{"compound": "intermediate formed when TaF5 undergoes gas-phase ligand exchange with AlCl3 to yield TaClF4 and AlCl2F", "system": "2S+1 = 1, both reactant-side and product-side bonds present", "method": "ωB97X-D3(BJ)", "Al-F distance (bond that the reaction forms) [Å]": 1.79, "Al-F Mayer bond order (bond that the reaction forms)": 0.64}
{"compound": "intermediate formed when TaF5 undergoes gas-phase ligand exchange with Al(C2H5)3 to yield Ta(C2H5)F4 and Al(C2H5)2F", "system": "2S+1 = 1, both reactant-side and product-side bonds present", "method": "ωB97X-D3(BJ)", "Al-F distance (bond that the reaction forms) [Å]": 1.82, "Al-F Mayer bond order (bond that the reaction forms)": 0.56}
{"compound": "gaseous AlF(OH)", "system": "name: fluoro(hydroxo)aluminium", "method": "ωB97X-D3(BJ)", "Al-F distance [Å]": 1.657, "Al-O distance [Å]": 1.698, "F-Al-O angle [degrees]": 117}
{"compound": "the transition state of the gas-phase silylation AlF3 + SiH2Cl2 → Al(SiHCl2)F2 + HF", "system": "singlet path", "method": "ωB97X-D3(BJ)", "Al-F distance (breaking bond) [Å]": 1.93, "Al-F Mayer bond order (breaking bond)": 0.48, "H-Si distance (breaking bond) [Å]": 2.15, "H-Si Mayer bond order (breaking bond)": 0.26, "Al-Si distance (forming bond) [Å]": 2.53, "Al-Si Mayer bond order (forming bond)": 0.54}
{"compound": "product complex for the gas-phase ligand-exchange reaction AlF3 + Al(CH3)2Cl → AlClF2 + Al(CH3)2F", "system": "singlet state", "method": "ωB97X-D3(BJ)", "Al-F distance (bond that the reaction forms) [Å]": 1.87, "Al-F Mayer bond order (bond that the reaction forms)": 0.51}
{"compound": "the transition state of the gas-phase ligand exchange SiF4 + AlH(CH3)2 → SiHF3 + Al(CH3)2F", "system": "singlet path, step 2 of 2", "method": "ωB97X-D3(BJ)", "Al-F distance (bond that the reaction forms) [Å]": 1.85, "Al-F Mayer bond order (bond that the reaction forms)": 0.53}
{"compound": "intermediate in the aqueous cleavage of the Al-F bond of AlF2(H2O)3-F by F⁻", "system": "3 further explicit waters, etchant at 1 mol/L, a path on which the metal first binds the new group; at this point: with the bond whole and a new group other than water on the metal", "method": "B3LYP-D4/C-PCM", "Al-F distance (bond to the leaving group) [Å]": 1.742}
{"compound": "pre-reaction complex of the gas-phase protolysis AlF3 + HCOOH → Al(HCOO)F2 + HF", "system": "singlet state", "method": "ωB97X-D3(BJ)", "Al-F distance (bond that the reaction breaks) [Å]": 1.71, "Al-F Mayer bond order (bond that the reaction breaks)": 0.86, "H-O distance (bond that the reaction breaks) [Å]": 1.01, "H-O Mayer bond order (bond that the reaction breaks)": 0.84, "Al-O distance (bond that the reaction forms) [Å]": 1.88, "Al-O Mayer bond order (bond that the reaction forms)": 0.61}
{"compound": "the reactant complex of the gas-phase silylation AlF3 + SiH4 → Al(SiH3)F2 + HF", "system": "singlet", "method": "ωB97X-D3(BJ)", "Al-F distance (bond that the reaction breaks) [Å]": 1.65, "Al-F Mayer bond order (bond that the reaction breaks)": 1.11, "H-Si distance (bond that the reaction breaks) [Å]": 1.52, "H-Si Mayer bond order (bond that the reaction breaks)": 0.71, "Al-Si distance (bond that the reaction forms) [Å]": 2.95, "Al-Si Mayer bond order (bond that the reaction forms)": 0.17}
{"compound": "AlF3 + SiCl4 → AlClF2 + SiCl3F TS (ligand exchange, gas phase)", "system": "singlet pathway", "method": "ωB97X-D3(BJ)", "Al-F distance (breaking bond) [Å]": 1.80, "Al-F Mayer bond order (breaking bond)": 0.60, "Si-Cl distance (breaking bond) [Å]": 2.41, "Si-Cl Mayer bond order (breaking bond)": 0.60, "Al-Cl distance (forming bond) [Å]": 2.19, "Al-Cl Mayer bond order (forming bond)": 0.78}
{"compound": "gaseous [AlFCl2]2", "method": "PBE0-D3(BJ)", "Al-F distance (centre to ligand) [Å]": 1.808, "Al-Cl distance (centre to ligand) [Å]": 2.065, "intrinsic atomic orbital charge on the central Al [e]": 1.23, "Bader charge on the central Al [e]": 2.50, "distance between the two central atoms [Å]": 2.763}
{"compound": "pre-reactive complex for the silylation reaction AlF3 + SiHCl3 → Al(SiCl3)F2 + HF in the gas phase", "system": "singlet state", "method": "ωB97X-D3(BJ)", "Al-F distance (bond that the reaction breaks) [Å]": 1.66, "Al-F Mayer bond order (bond that the reaction breaks)": 1.02, "H-Si distance (bond that the reaction breaks) [Å]": 1.46, "H-Si Mayer bond order (bond that the reaction breaks)": 0.95, "Al-Si distance (bond that the reaction forms) [Å]": 3.42, "Al-Si Mayer bond order (bond that the reaction forms)": 0.00}
{"compound": "gaseous AlF3(C2H4)", "method": "PBE0-D3(BJ)", "Al-F distance (centre to ligand) [Å]": 1.647, "Al-C distance (centre to ligand) [Å]": 2.457, "intrinsic atomic orbital charge on the central Al [e]": 1.68, "Bader charge on the central Al [e]": 2.55}
{"compound": "the product complex of the gas-phase ligand exchange MoOF4 + AlH(CH3)2 → MoH(O)F3 + Al(CH3)2F", "system": "singlet", "method": "ωB97X-D3(BJ)", "Al-F distance (bond that the reaction forms) [Å]": 1.66, "Al-F Mayer bond order (bond that the reaction forms)": 1.09}
{"compound": "intermediate formed when WOF4 undergoes gas-phase ligand exchange with AlCl3 to yield WOClF3 and AlCl2F", "system": "2S+1 = 1, both reactant-side and product-side bonds present", "method": "ωB97X-D3(BJ)", "Al-F distance (bond that the reaction forms) [Å]": 1.74, "Al-F Mayer bond order (bond that the reaction forms)": 0.75}
{"compound": "WOF4 + AlH3 → WH(O)F3 + AlH2F TS (ligand exchange, gas phase)", "system": "reaction step 2 of 2 on the singlet potential energy surface", "method": "ωB97X-D3(BJ)", "Al-F distance (bond that the reaction forms) [Å]": 1.69, "Al-F Mayer bond order (bond that the reaction forms)": 0.88}
{"compound": "the reactant complex of the gas-phase ligand exchange WF6 + Al(C2H5)3 → W(C2H5)F5 + Al(C2H5)2F", "system": "singlet", "method": "ωB97X-D3(BJ)", "Al-F distance (bond that the reaction forms) [Å]": 2.28, "Al-F Mayer bond order (bond that the reaction forms)": 0.11}
{"compound": "intermediate formed when MoO2F2 undergoes gas-phase ligand exchange with AlH3 to yield MoH(O)2F and AlH2F", "system": "singlet, whose only reacting bonds are the old Mo-F and the new Mo-H, off the path", "method": "ωB97X-D3(BJ)", "Al-F distance (bond that the reaction forms) [Å]": 3.95, "Al-F Mayer bond order (bond that the reaction forms)": 0.00}
{"compound": "product complex for the gas-phase ligand-exchange reaction TaF5 + AlH(CH3)2 → TaHF4 + Al(CH3)2F", "system": "singlet state", "method": "ωB97X-D3(BJ)", "Al-F distance (bond that the reaction forms) [Å]": 1.85, "Al-F Mayer bond order (bond that the reaction forms)": 0.51}
{"compound": "gaseous AlF3(NCMe)", "system": "NCMe: acetonitrile", "method": "PBE0-D3(BJ)", "Al-F distance (centre to ligand) [Å]": 1.653, "Al-N distance (centre to ligand) [Å]": 1.975, "intrinsic atomic orbital charge on the central Al [e]": 1.63, "Bader charge on the central Al [e]": 2.58}
{"compound": "intermediate formed when BF3 undergoes gas-phase ligand exchange with AlCl3 to yield BClF2 and AlCl2F", "system": "2S+1 = 1, both reactant-side and product-side bonds present", "method": "ωB97X-D3(BJ)", "Al-F distance (bond that the reaction forms) [Å]": 1.85, "Al-F Mayer bond order (bond that the reaction forms)": 0.56}
{"compound": "product complex for the gas-phase ligand-exchange reaction ZrF4 + Al(C2H5)3 → Zr(C2H5)F3 + Al(C2H5)2F", "system": "singlet state", "method": "ωB97X-D3(BJ)", "Al-F distance (bond that the reaction forms) [Å]": 1.82, "Al-F Mayer bond order (bond that the reaction forms)": 0.59}
{"compound": "the reactant complex of the gas-phase ligand exchange TaF5 + Al(CH3)2Cl → TaClF4 + Al(CH3)2F", "system": "singlet", "method": "ωB97X-D3(BJ)", "Al-F distance (bond that the reaction forms) [Å]": 1.80, "Al-F Mayer bond order (bond that the reaction forms)": 0.60}
{"compound": "gaseous AlF3", "system": "name: aluminium trifluoride", "method": "ωB97X-D3(BJ)", "Al-F distance (center to ligand) [Å]": 1.636, "F-Al-F angle [degrees]": 120}